Computed values

Calculations on ordered W0.5Mo0.5PAs (space group Cm) with PBEsol yield an average DOS within approximately ±0.2 eV of the Fermi level of 0.184 states/eV per atom.
Calculations on an isolated sheet of SnPtS4 with PBE (remark: without LO-TO splitting) yield a highest Γ-point phonon frequency of 326 cm-1.